{"compound": "SiH2(NHtBu)2 adsorbed on bare CoSi2(111), ending in a Si-Co-Si trilayer", "system": "adsorbed as the whole molecule, 0.91 per square nanometre", "method": "r²SCAN+rVV10", "remark": "at best metastable, as a reacted form is lower in r2SCAN+rVV10", "surface deformation energy [eV]": 0.14, "E(adsorbate in adsorbed geometry) − E(relaxed free adsorbate) [eV]": 0.51, "adsorbate-surface interaction energy E_int at the adsorbed geometry [eV]": -1.65, "non-local van der Waals contribution to the adsorption energy [eV]": -0.76}
{"compound": "Hf(NMe2)4 adsorbed on bare wurtzite ZnO(10-10)", "system": "adsorbed as the whole molecule, 0.54 per square nanometre", "method": "r²SCAN+rVV10", "surface deformation energy [eV]": 1.90, "E(adsorbate in adsorbed geometry) − E(relaxed free adsorbate) [eV]": 3.96, "adsorbate-surface interaction energy E_int at the adsorbed geometry [eV]": -9.88, "non-local van der Waals contribution to the adsorption energy [eV]": -1.09}
{"compound": "Sn(tBu)(NMe2)3 adsorbed on hydroxylated α-Al2O3(0001), with 15.3 bridging OH per nm²", "system": "adsorbed as the whole molecule, 0.73 per square nanometre", "method": "r²SCAN+rVV10", "surface deformation energy [eV]": 0.06, "E(adsorbate in adsorbed geometry) − E(relaxed free adsorbate) [eV]": 0.18, "adsorbate-surface interaction energy E_int at the adsorbed geometry [eV]": -1.32, "non-local van der Waals contribution to the adsorption energy [eV]": -0.71}
{"compound": "NH3 on the Si(100)-(2×1):Br surface, one Br on every dimer atom", "system": "adsorbed as the whole molecule, 0.85 per square nanometre", "method": "r²SCAN+rVV10", "surface deformation energy [eV]": 0.00, "E(adsorbate in adsorbed geometry) − E(relaxed free adsorbate) [eV]": 0.00, "adsorbate-surface interaction energy E_int at the adsorbed geometry [eV]": -0.20, "non-local van der Waals contribution to the adsorption energy [eV]": -0.08, "ΔZPE_ads [eV]": 0.03, "highest harmonic vibrational frequency of the adsorbate [1/cm]": 3584}
{"compound": "SiH4 adsorbed on Pt(111)-(2×2)-O with 0.25 ML O in fcc hollows", "system": "adsorbed as the whole molecule, 0.94 per square nanometre", "method": "r²SCAN+rVV10", "remark": "at best metastable, as a reacted form is lower in r2SCAN+rVV10", "surface deformation energy [eV]": 0.00, "E(adsorbate in adsorbed geometry) − E(relaxed free adsorbate) [eV]": 0.00, "adsorbate-surface interaction energy E_int at the adsorbed geometry [eV]": -0.32, "non-local van der Waals contribution to the adsorption energy [eV]": -0.21, "ΔZPE_ads [eV]": 0.02, "highest harmonic vibrational frequency of the adsorbate [1/cm]": 2222}
{"compound": "atomic Cl adsorbed on bare monoclinic HfO2(001)", "system": "coverage 0.95 per nm²", "method": "r²SCAN+rVV10", "remark": "the surface is metastable, as it has a lower form; a bond of the surface opens", "surface deformation energy [eV]": 1.58, "adsorbate-surface interaction energy E_int at the adsorbed geometry [eV]": -3.96, "non-local van der Waals contribution to the adsorption energy [eV]": -0.20, "ΔZPE_ads [eV]": 0.03, "highest harmonic vibrational frequency of the adsorbate [1/cm]": 269}
{"compound": "HfCl4 adsorbate on NH2/NH-terminated β-Si3N4(0001) (6.0 NH2 nm⁻², 6.0 NH nm⁻²)", "system": "adsorbed as the whole molecule, 0.67 per square nanometre", "method": "r²SCAN+rVV10", "surface deformation energy [eV]": 0.48, "E(adsorbate in adsorbed geometry) − E(relaxed free adsorbate) [eV]": 0.61, "adsorbate-surface interaction energy E_int at the adsorbed geometry [eV]": -2.44, "non-local van der Waals contribution to the adsorption energy [eV]": -0.41, "ΔZPE_ads [eV]": 0.02, "highest harmonic vibrational frequency of the adsorbate [1/cm]": 361}
{"compound": "Mo(C6H6)2 adsorbed on α-cristobalite SiO2(101) with 4.9 × 10¹⁴ single silanols per cm²", "system": "adsorbed as the whole molecule, 0.61 per square nanometre", "method": "r²SCAN+rVV10", "surface deformation energy [eV]": 0.16, "E(adsorbate in adsorbed geometry) − E(relaxed free adsorbate) [eV]": 0.06, "adsorbate-surface interaction energy E_int at the adsorbed geometry [eV]": -1.06, "non-local van der Waals contribution to the adsorption energy [eV]": -0.46}
{"compound": "clean C54-TiSi2(001) with adsorbed O2", "system": "adsorbed as the whole molecule, 0.64 per square nanometre", "method": "r²SCAN+rVV10", "remark": "the thin slab distorts; the surface is metastable, as it has a lower form; at best metastable, as a reacted form is lower in r2SCAN+rVV10", "surface deformation energy [eV]": 0.29, "E(adsorbate in adsorbed geometry) − E(relaxed free adsorbate) [eV]": 1.35, "adsorbate-surface interaction energy E_int at the adsorbed geometry [eV]": -5.19, "non-local van der Waals contribution to the adsorption energy [eV]": -0.14, "ΔZPE_ads [eV]": 0.05, "highest harmonic vibrational frequency of the adsorbate [1/cm]": 839}
{"compound": "NH2 adsorbed on bare Ni(111)", "system": "coverage 1.20 per nm², intact", "method": "r²SCAN+rVV10", "surface deformation energy [eV]": 0.13, "E(adsorbate in adsorbed geometry) − E(relaxed free adsorbate) [eV]": 0.02, "adsorbate-surface interaction energy E_int at the adsorbed geometry [eV]": -3.12, "non-local van der Waals contribution to the adsorption energy [eV]": -0.16, "ΔZPE_ads [eV]": 0.18, "highest harmonic vibrational frequency of the adsorbate [1/cm]": 3500}
{"compound": "acetone adsorbed on bare β-Mo2N(001)", "system": "adsorbed as the whole molecule, 0.69 per square nanometre", "method": "r²SCAN+rVV10", "remark": "the surface is metastable, as it has a lower form", "surface deformation energy [eV]": 0.36, "E(adsorbate in adsorbed geometry) − E(relaxed free adsorbate) [eV]": 2.91, "adsorbate-surface interaction energy E_int at the adsorbed geometry [eV]": -5.13, "non-local van der Waals contribution to the adsorption energy [eV]": -0.47}
{"compound": "acetic acid adsorbed on fluorinated rutile TiO2(110), with 5.2 terminal F and 5.2 bridging F per nm²", "system": "adsorbed as the whole molecule, 0.87 per square nanometre", "method": "r²SCAN+rVV10", "remark": "the surface is metastable, as it has a lower form", "surface deformation energy [eV]": 1.17, "E(adsorbate in adsorbed geometry) − E(relaxed free adsorbate) [eV]": 0.15, "adsorbate-surface interaction energy E_int at the adsorbed geometry [eV]": -1.93, "non-local van der Waals contribution to the adsorption energy [eV]": -0.30}
{"compound": "acetylacetone (enol) adsorbed on bare TiN(111), ending in Ti", "system": "adsorbed as the whole molecule, 1.08 per square nanometre", "method": "r²SCAN+rVV10", "remark": "may include a change of the slab's magnetic state; the slab's magnetism is unchecked; the slab's magnetism is probably much exaggerated; at best metastable, as a reacted form is lower in r2SCAN+rVV10", "surface deformation energy [eV]": 0.29, "E(adsorbate in adsorbed geometry) − E(relaxed free adsorbate) [eV]": 5.97, "adsorbate-surface interaction energy E_int at the adsorbed geometry [eV]": -10.62, "non-local van der Waals contribution to the adsorption energy [eV]": -0.66}
{"compound": "iPrOH adsorbed on bare monoclinic WO3(001)", "system": "adsorbed as the whole molecule, 0.92 per square nanometre", "method": "r²SCAN+rVV10", "remark": "distant slab atoms move, so it may depend on the cell's size", "surface deformation energy [eV]": 0.30, "E(adsorbate in adsorbed geometry) − E(relaxed free adsorbate) [eV]": 0.09, "adsorbate-surface interaction energy E_int at the adsorbed geometry [eV]": -1.91, "non-local van der Waals contribution to the adsorption energy [eV]": -0.38}
{"compound": "atomic Cl adsorbed on fluorinated β-Ga2O3(010), with 2.9 terminal F and 8.7 bridging F per nm²", "system": "adsorbate surface density 0.73 × 10¹⁸ m⁻²", "method": "r²SCAN+rVV10", "remark": "the surface is metastable, as it has a lower form", "surface deformation energy [eV]": 0.32, "adsorbate-surface interaction energy E_int at the adsorbed geometry [eV]": -1.29, "non-local van der Waals contribution to the adsorption energy [eV]": -0.14, "ΔZPE_ads [eV]": 0.03, "highest harmonic vibrational frequency of the adsorbate [1/cm]": 279}
{"compound": "HexSH adsorbed on bare Co(0001)", "system": "adsorbed as the whole molecule, 0.68 per square nanometre", "method": "r²SCAN+rVV10", "remark": "at best metastable, as a reacted form is lower in r2SCAN+rVV10", "surface deformation energy [eV]": 0.12, "E(adsorbate in adsorbed geometry) − E(relaxed free adsorbate) [eV]": 0.06, "adsorbate-surface interaction energy E_int at the adsorbed geometry [eV]": -2.00, "non-local van der Waals contribution to the adsorption energy [eV]": -0.65}
{"compound": "BuPO3H2 adsorbed on Si0.5Ge0.5(100)-(2×1), with one H on each dimer atom", "system": "adsorbed as the whole molecule, 0.41 per square nanometre", "method": "r²SCAN+rVV10", "remark": "one random arrangement of the alloy; at best metastable, as a reacted form is lower in r2SCAN+rVV10", "surface deformation energy [eV]": 0.03, "E(adsorbate in adsorbed geometry) − E(relaxed free adsorbate) [eV]": 0.03, "adsorbate-surface interaction energy E_int at the adsorbed geometry [eV]": -0.75, "non-local van der Waals contribution to the adsorption energy [eV]": -0.40}
{"compound": "HfCp2Me2 adsorbed on bare RuO2(110)", "system": "adsorbed as the whole molecule, 0.85 per square nanometre", "method": "r²SCAN+rVV10", "remark": "the slab's magnetism is unchecked; the slab's magnetism is probably much exaggerated; at best metastable, as a reacted form is lower in r2SCAN+rVV10", "surface deformation energy [eV]": 0.17, "E(adsorbate in adsorbed geometry) − E(relaxed free adsorbate) [eV]": 0.38, "adsorbate-surface interaction energy E_int at the adsorbed geometry [eV]": -2.80, "non-local van der Waals contribution to the adsorption energy [eV]": -0.80}
{"compound": "SiMe2(NMe2)2 adsorbed on amorphous InGaZnO4 with 6.9 OH per nm²", "system": "adsorbed as the whole molecule, 0.86 per square nanometre", "method": "r²SCAN+rVV10", "remark": "one small patch, and a learned potential made the glass; the surface is metastable, as it has a lower form; a bond of the surface opens", "surface deformation energy [eV]": 1.10, "E(adsorbate in adsorbed geometry) − E(relaxed free adsorbate) [eV]": 0.49, "adsorbate-surface interaction energy E_int at the adsorbed geometry [eV]": -2.87, "non-local van der Waals contribution to the adsorption energy [eV]": -0.53}
{"compound": "NEt3 adsorbed on W(110), with half a layer of O in threefold hollows (2×1)", "system": "adsorbed as the whole molecule, 0.88 per square nanometre", "method": "r²SCAN+rVV10", "surface deformation energy [eV]": 0.04, "E(adsorbate in adsorbed geometry) − E(relaxed free adsorbate) [eV]": 0.26, "adsorbate-surface interaction energy E_int at the adsorbed geometry [eV]": -1.20, "non-local van der Waals contribution to the adsorption energy [eV]": -0.63}
{"compound": "SiH2Cl2 adsorbed on bare Cu(100)", "system": "coverage 0.99 per nm², intact", "method": "r²SCAN+rVV10", "remark": "at best metastable, as a reacted form is lower in r2SCAN+rVV10", "surface deformation energy [eV]": 0.11, "E(adsorbate in adsorbed geometry) − E(relaxed free adsorbate) [eV]": 2.63, "adsorbate-surface interaction energy E_int at the adsorbed geometry [eV]": -3.76, "non-local van der Waals contribution to the adsorption energy [eV]": -0.42, "ΔZPE_ads [eV]": -0.06, "highest harmonic vibrational frequency of the adsorbate [1/cm]": 1517}
{"compound": "atomic F adsorbed on fluorinated bixbyite In2O3(111), with 3.4 bridging F per nm²", "system": "adsorbate surface density 0.56 × 10¹⁸ m⁻²", "method": "r²SCAN+rVV10", "remark": "a self-trapped state could be lower; the gap nearly closes, so it's sensitive to the cell and method", "surface deformation energy [eV]": 1.32, "adsorbate-surface interaction energy E_int at the adsorbed geometry [eV]": -3.61, "non-local van der Waals contribution to the adsorption energy [eV]": -0.10, "ΔZPE_ads [eV]": 0.04, "highest harmonic vibrational frequency of the adsorbate [1/cm]": 264}
{"compound": "N2H4 adsorbed on bare monoclinic ZrO2(-111)", "system": "coverage 0.75 per nm², intact", "method": "r²SCAN+rVV10", "surface deformation energy [eV]": 0.43, "E(adsorbate in adsorbed geometry) − E(relaxed free adsorbate) [eV]": 0.12, "adsorbate-surface interaction energy E_int at the adsorbed geometry [eV]": -2.50, "non-local van der Waals contribution to the adsorption energy [eV]": -0.28, "ΔZPE_ads [eV]": 0.11, "highest harmonic vibrational frequency of the adsorbate [1/cm]": 3499}
{"compound": "CHF3 adsorbed on Ru(0001) precovered with 1 ML H in fcc hollows", "system": "adsorbed as the whole molecule, 0.99 per square nanometre", "method": "r²SCAN+rVV10", "surface deformation energy [eV]": 0.00, "E(adsorbate in adsorbed geometry) − E(relaxed free adsorbate) [eV]": 0.00, "adsorbate-surface interaction energy E_int at the adsorbed geometry [eV]": -0.23, "non-local van der Waals contribution to the adsorption energy [eV]": -0.17, "ΔZPE_ads [eV]": 0.01, "highest harmonic vibrational frequency of the adsorbate [1/cm]": 3085}
{"compound": "HfCl4 on pristine cubic (bixbyite) Y2O3(111)", "system": "adsorbed as the whole molecule, 0.52 per square nanometre", "method": "r²SCAN+rVV10", "remark": "at best metastable, as a reacted form is lower in r2SCAN+rVV10", "surface deformation energy [eV]": 1.66, "E(adsorbate in adsorbed geometry) − E(relaxed free adsorbate) [eV]": 2.56, "adsorbate-surface interaction energy E_int at the adsorbed geometry [eV]": -8.09, "non-local van der Waals contribution to the adsorption energy [eV]": -0.51, "ΔZPE_ads [eV]": 0.02, "highest harmonic vibrational frequency of the adsorbate [1/cm]": 384}
{"compound": "SO2 adsorption complex on clean Rh(111)", "system": "adsorbed as the whole molecule, 1.01 per square nanometre", "method": "r²SCAN+rVV10", "surface deformation energy [eV]": 0.15, "E(adsorbate in adsorbed geometry) − E(relaxed free adsorbate) [eV]": 0.27, "adsorbate-surface interaction energy E_int at the adsorbed geometry [eV]": -2.73, "non-local van der Waals contribution to the adsorption energy [eV]": -0.31, "ΔZPE_ads [eV]": 0.05, "highest harmonic vibrational frequency of the adsorbate [1/cm]": 1231}
{"compound": "aniline adsorbed on a free monolayer of WS2", "system": "adsorbed as the whole molecule, 0.72 per square nanometre", "method": "r²SCAN+rVV10", "surface deformation energy [eV]": 0.00, "E(adsorbate in adsorbed geometry) − E(relaxed free adsorbate) [eV]": 0.00, "adsorbate-surface interaction energy E_int at the adsorbed geometry [eV]": -0.63, "non-local van der Waals contribution to the adsorption energy [eV]": -0.41}
{"compound": "MeNH2 adsorbed on bare NiSi(010), in the setting Pnma, whose b is the shortest axis", "system": "adsorbed as the whole molecule, 0.89 per square nanometre", "method": "r²SCAN+rVV10", "remark": "the thin slab distorts; the surface is metastable, as it has a lower form", "surface deformation energy [eV]": 0.05, "E(adsorbate in adsorbed geometry) − E(relaxed free adsorbate) [eV]": 0.04, "adsorbate-surface interaction energy E_int at the adsorbed geometry [eV]": -1.73, "non-local van der Waals contribution to the adsorption energy [eV]": -0.24}
{"compound": "COS adsorption complex on clean Ir(111)", "system": "adsorbed as the whole molecule, 0.98 per square nanometre", "method": "r²SCAN+rVV10", "remark": "at best metastable, as a reacted form is lower in r2SCAN+rVV10", "surface deformation energy [eV]": 0.38, "E(adsorbate in adsorbed geometry) − E(relaxed free adsorbate) [eV]": 1.13, "adsorbate-surface interaction energy E_int at the adsorbed geometry [eV]": -2.31, "non-local van der Waals contribution to the adsorption energy [eV]": -0.36, "ΔZPE_ads [eV]": 0.01, "highest harmonic vibrational frequency of the adsorbate [1/cm]": 1611}
{"compound": "NH2 on the Ge(100)-(2×1):H surface, one H on every dimer atom", "system": "adsorbed as the whole molecule, 0.78 per square nanometre", "method": "r²SCAN+rVV10", "remark": "at best metastable, as a reacted form is lower in r2SCAN+rVV10; a bond of the surface opens", "surface deformation energy [eV]": 1.96, "E(adsorbate in adsorbed geometry) − E(relaxed free adsorbate) [eV]": 0.02, "adsorbate-surface interaction energy E_int at the adsorbed geometry [eV]": -3.26, "non-local van der Waals contribution to the adsorption energy [eV]": -0.12, "ΔZPE_ads [eV]": 0.17, "highest harmonic vibrational frequency of the adsorbate [1/cm]": 3562}
{"compound": "SiMe3(NHSiMe3) adsorbed on a free monolayer of h-BN", "system": "adsorbed as the whole molecule, 0.74 per square nanometre", "method": "r²SCAN+rVV10", "surface deformation energy [eV]": 0.00, "E(adsorbate in adsorbed geometry) − E(relaxed free adsorbate) [eV]": 0.04, "adsorbate-surface interaction energy E_int at the adsorbed geometry [eV]": -0.53, "non-local van der Waals contribution to the adsorption energy [eV]": -0.38}
{"compound": "benzotriazole adsorbed on bare θ-TaN(0001), ending in Ta", "system": "adsorbed as the whole molecule, 1.12 per square nanometre", "method": "r²SCAN+rVV10", "remark": "the surface is metastable, as it has a lower form", "surface deformation energy [eV]": 0.50, "E(adsorbate in adsorbed geometry) − E(relaxed free adsorbate) [eV]": 5.55, "adsorbate-surface interaction energy E_int at the adsorbed geometry [eV]": -11.62, "non-local van der Waals contribution to the adsorption energy [eV]": -0.95}